HISS predicts that Be on Al's site next to a vacancy of Al in wurtzite AlN (P63mc) (net spin 1 μB at charge -1 and 0 μB at charge -2) (remark: the spin is unsure; may be a broken-symmetry spin state; the pair isn't bound at some charges; from an extrapolated curve; such barriers missed their lab check, and real ones can be far lower) has a classical hole capture barrier at charge -2 from the configuration coordinate diagram of 1.38 eV. optB88-vdW//r²SCAN+rVV10 predicts that the reaction Si(OH)(OtBu)3 → Si(OH)(OtBu)2* + OtBu* (Si(OH)(OtBu)3 = tris(tert-butoxy)(hydroxy)silane) on clean Mo(110) (1.12 nm² cell) (remark: not checked against measurements) has a ΔE_r for forming the adsorbed products from the non-interacting reactants, with the surface annealed of -2.96 eV. r²SCAN+rVV10 gives the reaction [C5H7O2]* + TiCl4 → Cl* + [C5H7O2]TiCl3* at a full inhibitor layer of acetylacetone (enol) (bound by Hacac → C5H7O2* + ½ H2; 3.4 per nm²) on clean TiN(100) (1.78 nm² cell) (remark: not checked against measurements; in the adsorbed product the ligand only bridges to the surface; other bonds change too) a ΔE_rxn (separated reactants → adsorbed products) of -0.76 eV. HSE06+D3(BJ)//r²SCAN+rVV10 gives a 6-atom Al cluster on bare GaN(10-10) (lowest form found, unreacted with the surface) (remark: the same calculation in r2SCAN+rVV10 missed its lab check; a larger cell may hold a lower, longer shape; the flat form isn't level) an average adatom–adatom binding energy per atom of the cluster, isolated-adatom reference (positive = attractive) of 0.71 eV, an E_b = (E_slab + n E_atom − E_cluster/slab)/n of 3.75 eV and a splitting energy into 4-atom + 2-atom adsorbed clusters of 1.10 eV. RPBE//rev-vdW-DF2 predicts that the surface reaction CH(ads) + O(ads) → OH(ads) + C(ads) on Rh(211) has an E_a relative to separately adsorbed reactants of 1.10 eV. LDA gives TiO2 (rutile) ((001) film at -2% biaxial strain, space group P42/mnm) (remark: not checked against measurements) a strain energy with respect to the stress-free structure of 30.8 meV per formula unit and a ½(σ_11 + σ_22) in the film plane (positive when tensile) of -8.5 GPa. HSE06 gives In on Si's site next to Sn on Si's site in diamond cubic Si (Fd-3m) (charge 0, spin 1/2, about C3v symmetry, nucleus: In with 3 Si at 2.51 Å and 1 Sn at 2.80 Å, part of the defect, 2.8 Å from the atom with the most spin) a Voronoi atomic spin population ρ of 0.151 electrons, a N_s↑ − N_s↓ in the atom's PAW sphere of 0.003 electrons, a local p-channel spin population (PAW-sphere projection) of 0.154 electrons and a d-projected spin magnetization within the atom's PAW sphere of 0.018 electrons. harmonic transition-state theory on RPBE//rev-vdW-DF2 gives the loss of one H atom from adsorbed SiH2F2 to the Ru(0001) surface, leaving SiHF2* and H* (remark: it probably has a faster way to split; no saddle was found on the path; a reactant or product has no intact minimum) a base-10 logarithm of the per-site reverse rate constant in s⁻¹ at 300 °C and unit coverages of -3.2. r²SCAN on HSE06 geometries predicts that an interstitial nitrogen atom (N(i)) in monoclinic ZrO2 (charge 0, spin 1/2, about C1 symmetry, nucleus: Zr with 7 O at 2.08 to 2.32 Å and 1 N at 2.22 Å, 2.22 Å from the atom with the most spin) (remark: this charge is never the stable one) has a ⁹¹Zr nuclear quadrupole coupling constant (NQCC) of 28.0 MHz and a Voronoi atomic spin population ρ of -0.011 electrons. harmonic transition-state theory on r²SCAN+rVV10//rev-vdW-DF2 gives the dissociation of adsorbed Mo(NH2)F6 into adsorbed Mo(NH)F6 and H on Mo/N-terminated β-Mo2N(001) (remark: the same calculation in rev-vdW-DF2 missed its lab check on barriers; may include the slab's own magnetism) a log10(k_1/s⁻¹), forward step, T = 200 °C of 0.5, a log10(k_1/s⁻¹), forward step, T = 300 °C of 2.7, a log10(k_1/s⁻¹), forward step, T = 400 °C of 4.2 and a base-10 logarithm of the per-site reverse rate constant in s⁻¹ at 300 °C and unit coverages of 4.5. r²SCAN+rVV10 predicts that monoclinic HfO2, space group P21/c, doped with calcium (3.12% of cation sites) and containing 1.56% compensating oxygen vacancies (clamped to the polar phase's (001) plane at +1% biaxial strain, in its own lowest orientation, one quasi-random Hf31CaO63 cell) (remark: not checked against measurements) has a mean strain-clamped static permittivity, electronic plus ionic of 17.7, a static permittivity normal to the film at fixed strain, with its long axis along the film's normal and its twofold axis in the film's plane of 14.9, an ε_∞ (mean) of 4.54, a minimum principal value of the static relative permittivity tensor at fixed strain of 14.6, a second-largest principal static permittivity at constant strain of 19.1 and a largest eigenvalue of the static dielectric tensor at fixed strain of 19.4. r²SCAN with HSE06 band edges gives Ta on Hf's site in HfO2 (Pca21) (with the pure elements as reservoirs) (remark: not checked against measurements) a midgap formation energy of 1.92 eV and a preferred defect charge q with the electron chemical potential at mid-gap of 1 e. HSE06 gives an N vacancy with added F near the interface of SiO2 on the polar faces of GaN (1.3 Å into the GaN from interface 1, the Ga face, (0001), of GaN against SiO2) (remark: one site in one model) a net spin magnetic moment in charge state 0 of 0.00 Bohr magnetons, a shortest bond length of the F atom, to Ga, charge state 0 of 1.93 Å and an IAO partial charge on F (charge state 0) of -0.45 e. r2SCAN predicts that an O atom (bonded to 1 Ga and 3 Zn; 3.39 Å from the defect) at interstitial H (charge +1; as a hydroxyl; nearest metals Zn at 2.2 Å, Zn at 2.4 Å, Zn at 2.4 Å, Ga at 2.6 Å and Zn at 2.8 Å) in amorphous multicomponent oxide with In, Ga and Zn cations in a mole ratio of 1:3:6 (remark: not checked against measurements; a learned potential made the glass; includes a lasting rearrangement of the glass; without the cell's charged background, about 0.2 eV higher per unit of positive charge; with the core hole its sign may differ) has an initial-state O 1s core-level binding energy shift relative to the O average in the defect-free film of 0.06 eV and a defect-induced initial-state shift in the O 1s binding energy of the same atom of 0.07 eV. PBE0-D3(BJ) gives the gas-phase reaction As(SH)3 → As(SH)2 + SH an interatomic distance from arsenic to the sulfur atom of the leaving ligand in the reactant of 2.245 Å, a Wiberg-Mayer bond order to the leaving group (total) of 0.97, a compliance-based force constant of the bond that breaks of 193 N/m, a net Bader charge on the leaving group in the reactant of -0.30 e and a D_e to unrelaxed fragments of 255 kJ/mol. ωB97M(2)//PBE0-D3(BJ) gives the gas-phase reaction Be(OEt)2 → Be(OEt) + OEt (remark: not checked against measurements) a bond dissociation enthalpy, ΔH_298 of 502.3 kJ/mol. PBEsol predicts that randomly placed Si vacancies in cubic RuSi (Pm-3m, No. 221) (6.1 per 100 lattice sites, or 12% of the Si sites) has an RMS atomic displacement from lattice sites of 0.07 Å and a largest principal strain against the perfect crystal at equal volume (in any cell, uncertain by up to 2 points) of 0.2 %. PBEsol gives randomly placed Ir vacancies in orthorhombic IrSi (Pnma, No. 62) (12.0 per 100 lattice sites, or 24% of the Ir sites) (remark: a cell changed shape, which a film might not allow) a density ρ of 11.0 g cm⁻³ and a volume change relative to the perfect crystal with the same number of lattice sites (uncertainty at least 0.5 percentage points) of -6.2 %. B2GP-PLYP-D3(BJ)//ωB97X-D3(BJ) gives dissociative ionization of gas-phase CoOI by electron impact to give CoI⁺ + O + 2e⁻ (remark: not checked against measurements) a thermochemical threshold at 0 K of 12.67 eV. r2SCAN gives an In atom (bonded to 4 O; to 5 O without the defect; 2.68 Å from the defect) at an O vacancy (charge 0; the missing O was bonded to 4 In; nearest metals In at 1.7 Å, In at 1.9 Å, In at 2.4 Å, In at 2.7 Å and In at 3.6 Å) in amorphous In-Ga-Zn oxide (In:Ga:Zn = 2:1:1) (remark: not checked against measurements; a learned potential made the glass; with the core hole its sign may differ) an initial-state In 1s core-level binding energy shift relative to the In average in the defect-free film of 0.30 eV and a defect-induced initial-state shift in the In 1s binding energy of the same atom of 0.07 eV. scalar-relativistic r²SCAN gives an isolated pair of neutral O and Kr atoms (lowest electronic state found, relative to the separate atoms) (remark: not checked against measurements) a V(r = 1 Å) of 42.70 eV, a V(r = 1.1 Å) of 24.56 eV, a V(r = 1.2 Å) of 14.07 eV, a V(r = 1.3 Å) of 8.050 eV, a V(r = 1.4 Å) of 4.646 eV and a V(r = 1.5 Å) of 2.771 eV. PBE0-D3(BJ) predicts that gaseous TiEt3 has a closest Ti-C separation between the central atom and its ligands of 2.079 Å, a longest Ti-C bond length, centre to ligand of 2.090 Å, an intrinsic atomic orbital charge on the central Ti of 1.17 e and a Bader charge of the central Ti atom of 1.61 e. r²SCAN+rVV10 predicts that a surface W atom (bonded to 10 W, and to B of the adsorbate; level with the adsorbate-free surface's top heavy atom; one of 3 alike) beside reacted BCl3 (split into BCl (on W) and 2 × Cl (on W)) on bare W(110) (coverage 0.88 per nm²) (remark: other products may be lower) has a length of the shortest tungsten–tungsten bond of 2.67 Å, a longest W–W bond length of 3.29 Å and an interatomic distance of the W-B bond (substrate to adsorbate) of 2.20 Å. B2GP-PLYP-D3(BJ)//ωB97X-D3(BJ) gives the gas-phase DEA reaction SnHF2 + e⁻ → SnF2⁻ + H (remark: not checked against measurements) a thermochemical threshold at 0 K of -0.36 eV. PBE0-D3(BJ)//ωB97X-D3(BJ) predicts that the gas-phase dissociative ionization e⁻ + GaMe2(NC4H8) → GaMe(NC4H8)⁺ + CH3 + 2 e⁻ (ligand: pyrrolidino) (remark: not checked against measurements) has a thermochemical threshold at 0 K of 9.13 eV. DD-PBE0 gives an O-O dimer formed by self-trapped holes (peroxide, defect charge +2) in an amorphous oxide with cation ratio In:Ga:Zn = 1:3:2 (Fermi level at the conduction band minimum, against the perfect film) (remark: a learned potential made the glass; not checked against measurements, and a related check on crystals missed) a standard deviation over sites at the top of the valence band of the formation energy (charge +2) of 0.34 eV. r2SCAN gives a threefold-coordinated Si with two C and one N neighbours and an unpaired dangling bond, near the nitrided SiO2/4H-SiC(11-20) interface (0.6 Å into the 4H-SiC from interface 1, total charge 0, reaction: Si• + H2 → Si-H + H) (remark: one path at one site in one model; the same calculation in HSE06 missed its lab check) a total-energy change from initial to final state of 0.55 eV. r2SCAN predicts that an In atom (neighbours O at 2.08, 2.10, 2.10, 2.14 and 2.33 Å; nearest metal Zn at 3.13 Å; 2.52 Å from the defect) at an O vacancy (charge +1; the missing O was bonded to 4 In; nearest metals In at 1.7 Å, In at 2.4 Å, In at 2.5 Å, In at 2.8 Å and Zn at 3.6 Å) in indium zinc oxide (amorphous, 2 In per 1 Zn) (remark: a learned potential made the glass; it may ionize in a larger cell; this form is never the stable one in HSE06) has a N_s↑ − N_s↓ in the atom's PAW sphere of 0.002 electrons, a l = 1 projected spin population in the atom's PAW augmentation sphere of 0.000 electrons and a d spin density integrated over the atom's PAW sphere of 0.001 electrons. rev-vdW-DF2//r²SCAN+rVV10 predicts that the reaction Co* + 2 Cl* + CH3CN(g) → Co vacancy + CoCl2(CH3CN)(g) at a top Co atom (originally bonded to 5 Cl) on CoCl2(10-14) (1.49 nm² cell) (remark: not checked against measurements) has an overall reaction energy per atom removed of 1.15 eV. harmonic transition-state theory on r²SCAN+rVV10//rev-vdW-DF2 predicts that the reaction acac* → CH3C(O)CC(CH3)O* + H* on Al-terminated RuAl(100) (acac: acetylacetonate) (remark: the same calculation in rev-vdW-DF2 missed its lab check on barriers) has a log10(k_1/s⁻¹), forward step, T = 200 °C of 6.9, a log10(k_1/s⁻¹), forward step, T = 300 °C of 8.2, a log10(k_1/s⁻¹), forward step, T = 400 °C of 9.2 and a base-10 logarithm of the per-site reverse rate constant in s⁻¹ at 300 °C and unit coverages of 6.7. PBE0-D3(BJ)//ωB97X-D3(BJ) predicts that the dissociation of WOF2 into WF2 and O in the gas phase (remark: not checked against measurements; a ground state's spin is unsure) has a BDE(0 K) of 7.40 eV. transition-state theory on r²SCAN+rVV10 predicts that the reaction [C5H13O2Si]* + Mo(cht)(CO)3 → [C5H13O2Si]Mo(cht)(CO)2* + CO (Mo(cht)(CO)3 = tricarbonyl(cycloheptatriene)molybdenum) at a full inhibitor layer of trimethoxy(propyl)silane (bound by Si(nPr)(OMe)3 + H* → SiC5H13O2* + CH4O; 2.8 per nm²) on amorphous SiO2 surface with an OH density of 4.1 nm⁻² (1.45 nm² cell, gas at 10 Pa) (remark: not checked against measurements; an unconfirmed saddle; one patch of a glass that a learned potential made; the slab has a lower form; with estimated vibrations) has a base-10 logarithm of the per-site net rate in s⁻¹ at 150 °C, assuming no competing reactions of -16.9, a base-10 logarithm of the per-site net rate in s⁻¹ at 250 °C, assuming no competing reactions of -13.9 and a base-10 logarithm of the per-site net rate in s⁻¹ at 350 °C, assuming no competing reactions of -11.9.